At the HSE06 on r2SCAN+rVV10 geometries level, monoclinic P21/c HfO2 with uncompensated V_O on 1.56% of the O sites (Hf32O63 cell, energetically most favorable orientation of this phase when held to the polar phase's (001) plane at 0% equibiaxial strain) (remark: not checked against measurements) shows a calculated band gap (counting any defect levels) of 2.67 eV.